Simulation summary

We ran r2SCAN+rVV10 with HSE06 band edges on MoSe2 on BiClTe (remark: this method failed a lab check: barrier for holes) and found that its hole barrier from the lower sheet into the upper is -0.256 eV.
We ran r2SCAN+SOC on hole transport in orthorhombic Bi2W2O9 (No. 60) and found that its highest power factor over relaxation time (600 K) is 19 ×10¹⁰ W/(m K² s) and its highest power factor over relaxation time (900 K) is 22 ×10¹⁰ W/(m K² s).